First-principles data

Crystal; Symmetry; Functional; Remark; Result
tetragonal Ni2Ir4GaAl; No. 123; PBEsol; -; atomic volume 13.0 A^3/atom
PdSe; P63/mmc; PBEsol; -; bulk modulus B 133 GPa
orthorhombic Ag2CuAl5; No. 65; r2SCAN; -; distance from Al to its farthest first-shell neighbor 2.876 Å
Ba5In; P4/mmm; PET-OMat-S (machine-learned potential); without LO-TO splitting; maximum zone-center phonon frequency (no LO-TO splitting) 88 cm^-1